Crystal & Method & Remark & Δ$_r$E for separately adsorbed species [eV] \\
\hline
Ru(C$_2$H$_4$)(a) → Ru(a) + C$_2$H$_4$(a) on the (10-11) face of ruthenium & rev-vdW-DF2 & this method puts whole depositions too far uphill & -0.10 \\